DFT results

Formula & Case & Functional & Remark & Result \\
\hline
wurtzite AlN with Ca on 25% of the cation sites and Si on 25% of the cation sites & stress-free, one quasi-random Al24Ca12Si12N48 cell & HSE06 on r2SCAN+rVV10 geometries & this method missed its lab check & calculated energy band gap (counting any defect levels) 3.36 eV \\
Si(100)-(2×1), with one H on each dimer atom & etch step (*Si)2(*SiH)SiH + HF(g) + HF(g) → (*Si)2(*SiH)SiF + HF(g) + H2(g) (HF replacing H, with a second HF as the proton's relay), 1.18 nm² cell & transition-state theory on ωB97M-V//r2SCAN+rVV10 with a CCSD(T) cluster correction & r2SCAN+rVV10 missed its lab check on barriers & log10 of the rate constant (s⁻¹) from the adsorbed state at 25 °C -13.7; log10 of the rate constant (s⁻¹) from the adsorbed state at 250 °C -2.9; log10 of the rate constant (s⁻¹) from the adsorbed state at 600 °C 2.8 \\
amorphous Si3N4 with 4.3 NH2 and 4.3 NH per nm² & reaction N-H* + hexyne → N-(hexyne·H)* (hexyne = 3-hexyne), 1.16 nm² cell & ωB97M-V//r2SCAN+rVV10 & not checked against measurements; its edge-sharing tetrahedra may be unusually reactive; one patch of a glass that a learned potential made; the slab has a lower form & ΔE, separated reactants → adsorbed products -1.47 eV \\
gas-phase reaction AlCl2(NSi2H6) → AlCl2 + NSi2H6 & NSi2H6: disilylamido & PBE0-D3(BJ) & not checked against measurements & bond dissociation enthalpy at 298 K 445.0 kJ/mol; entropy of reaction at 298 K and 1 bar 188 J/(mol K) \\
an extra Cu atom in amorphous GeS2 & charge +1, Fermi level at mid-gap, mean over cells' lowest sites & r2SCAN+rVV10 on r2SCAN geometries & not checked against measurements; a learned potential made the glass; the guest binds to a flaw of the glass in some cells & E_sol (ref. bulk Cu) 0.18 eV; solution energy relative to a free Cu atom -3.95 eV \\
gaseous B(SiH3)Cl2⁻ & doublet, anion of: dichloro(silyl)borane & ωB97X-D3(BJ) & - & zero-point energy E_ZP 0.806 eV; minimum harmonic frequency ω_min 119 cm⁻¹; highest harmonic vibrational frequency 2150 cm⁻¹ \\
O vacancy near the SiO2/GaN interface, polar faces of GaN & amorphous SiO2 on GaN(000-1) (N face), interface no. 2, 5.9 Å from the interface into the SiO2, site with 2 Si nearest neighbours & HISS & one site in one model; includes a wider rearrangement of the stack; not converged with the cell's size; the same calculation in HSE06 missed its lab check & defect effective U parameter centered on charge state +1 -0.82 eV \\
F⁻-induced Si–C bond scission in Si(OSiH3)(OH)2–CH3 (low-k SiCOH cluster model) in aqueous solution & associative pathway, 3 additional explicit waters, etchant concentration 1 mol/L & ωB97M-V/SMD//B3LYP-D4 & this method missed its lab check & Gibbs energy of activation at 25 °C taken as the largest increase from the reactants or any preceding minimum 164.2 kJ/mol; log10(k_Eyring/s⁻¹) per bond at 25 °C with 1 mol/L etchant -16.0; log10 of the bimolecular Eyring rate constant per bond (L mol⁻¹ s⁻¹, 25 °C, dilute limit) -16.0 \\